Simulation summary

v2-sregTM predicts that Sr2Pd3CuZn4 (P-4m2) has an average DOS within approximately ±0.4 eV of the Fermi level of 0.380 states/eV per atom.
HSE06 predicts that an In dopant on a Mg site in MgYAu2 (P63/mmc) (1/8 substitution) has an average DOS within approximately ±0.4 eV of the Fermi level of 0.436 states/eV per atom.
HSE06 gives a neutral Cu vacancy in NiCuSn2 (Pmma) (32-atom cell) an average DOS within approximately ±0.4 eV of the Fermi level of 0.367 states/eV per atom.
vdW-DF-C09 predicts that BaIr2BAs (I4mm) has an average DOS within approximately ±0.4 eV of the Fermi level of 0.336 states/eV per atom.
LDA (VWN) gives HfNbZr2Ti4As4 (Amm2) an average DOS within approximately ±0.4 eV of the Fermi level of 0.654 states/eV per atom.
r2SCAN+SOC gives a C dopant on a B site (site 4 of 4) in TiNb3B4 (Pmm2) (1/16 substitution) an average DOS within approximately ±0.4 eV of the Fermi level of 0.238 states/eV per atom.
OFR2 predicts that SrNb6Sn6 (P6/mmm) has an average DOS within approximately ±0.4 eV of the Fermi level of 0.566 states/eV per atom.
r2SCAN+SOC gives Hf7TiZn2Ge2C4 (Cm) (dopants close together) an average DOS within approximately ±0.4 eV of the Fermi level of 0.399 states/eV per atom.
PBEsol predicts that a N dopant on a C site (site 2 of 7) in TiHf5NbC7 (Cm) (1/21 substitution) has an average DOS within approximately ±0.4 eV of the Fermi level of 0.209 states/eV per atom.
vdW-DF-cx gives AuSn3 (C2) an average DOS within approximately ±0.4 eV of the Fermi level of 0.447 states/eV per atom.
HISS predicts that LaY2Fe9 (R-3m) has an average DOS within approximately ±0.4 eV of the Fermi level of 0.481 states/eV per atom, a near-EF spin polarization of -54.06 % and a largest on-site spin moment of 2.851 μ_B.
mTASK gives a neutral O interstitial defect in V2IrC (P63/mmc) (32-atom host supercell) an average DOS within approximately ±0.4 eV of the Fermi level of 0.542 states/eV per atom.
r2SCAN+rVV10 gives Zn substituting for Pt (next to 4 Mn and 8 Pt) in YMnPt6 (P4/mmm) (1 in 24) an average DOS within approximately ±0.4 eV of the Fermi level of 0.620 states/eV per atom, a near-EF spin polarization of 6.97 % and a largest on-site spin moment of 4.213 μ_B.
r²SCAN gives a Pd dopant on an Al site in Pt3Al (I4/mcm) (1/8 substitution) an average DOS within approximately ±0.4 eV of the Fermi level of 0.721 states/eV per atom.
N12 gives a Se dopant on a Te site in Nb3AsTe3 (P63/m) (1/18 substitution) an average DOS within approximately ±0.4 eV of the Fermi level of 0.470 states/eV per atom.
PBEsol gives a Zr dopant on an Al site in WAl12 (Im-3) (1/24 substitution) an average DOS within approximately ±0.4 eV of the Fermi level of 0.389 states/eV per atom.
r²SCAN predicts that a neutral O interstitial defect in Zr2Ti5NiSi8 (Pm) (32-atom host supercell) has an average DOS within approximately ±0.4 eV of the Fermi level of 0.445 states/eV per atom.
r2SCAN+SOC gives an In dopant on an Au site in AuCuAl (Ama2) (1/12 substitution) an average DOS within approximately ±0.4 eV of the Fermi level of 0.226 states/eV per atom.
r2SCAN+SOC predicts that Pt6Al5In3Si (R3) has an average DOS within approximately ±0.4 eV of the Fermi level of 0.182 states/eV per atom and an excess enthalpy over a mechanical mixture of R-3 Pt6In8Si and R-3 Pt6Al8Si of 59.59 meV atom⁻¹.
HISS predicts that a C dopant on a P site in Ti4N2PSb (P-6m2) (1/4 substitution) has an average DOS within approximately ±0.4 eV of the Fermi level of 0.424 states/eV per atom.
r2SCAN+SOC predicts that a Re dopant on a Ta site in tantalum diboride (P-3m1) (1/18 substitution) has an average DOS within approximately ±0.4 eV of the Fermi level of 0.329 states/eV per atom.
r²SCAN gives tungsten (Im-3m) an average DOS within approximately ±0.4 eV of the Fermi level of 0.417 states/eV per atom.
PBEsol gives a Te dopant on a Ca site in dicalcium cuprate (Immm) (1/10 substitution) an average DOS within approximately ±0.4 eV of the Fermi level of 0.218 states/eV per atom.
HSE06 predicts that ThZn4 (I4/mmm) has an average DOS within approximately ±0.4 eV of the Fermi level of 0.425 states/eV per atom.
LDA gives a Nb dopant on a Co site in C15 TiCo2 (1/16 substitution) an average DOS within approximately ±0.4 eV of the Fermi level of 1.393 states/eV per atom.
r²SCAN predicts that Zr substituting for Ti (site 1 of 2) in Ti4MoC5 (R-3m) (8.33% Zr) (remark: doubtful: the cell may not be fully relaxed) has an average DOS within approximately ±0.4 eV of the Fermi level of 0.247 states/eV per atom.
r2SCAN+SOC gives a Pt dopant on a Ni site in CaNiGa4 (Pmma) (1/4 substitution) an average DOS within approximately ±0.4 eV of the Fermi level of 0.285 states/eV per atom.
LDA gives In6P2As3Sb (P2/m) an average DOS within approximately ±0.4 eV of the Fermi level of 0.475 states/eV per atom.
rev-vdW-DF2 gives a neutral Si vacancy (9-fold site) in Pt2NiSi4 (R-3m) (28-atom cell) an average DOS within approximately ±0.4 eV of the Fermi level of 0.361 states/eV per atom.
HSE06 predicts that Sr2Ga3Al5 (C222) has an average DOS within approximately ±0.4 eV of the Fermi level of 0.211 states/eV per atom.
r2SCAN+SOC gives a Hf dopant on a Sc site (site 2 of 3) in Sc5SeS5 (P-1) (1/15 substitution) an average DOS within approximately ±0.4 eV of the Fermi level of 0.379 states/eV per atom.
LDA predicts that CsCl-type ruthenium monosilicide (Pm-3m) has an average DOS within approximately ±0.4 eV of the Fermi level of 0.152 states/eV per atom.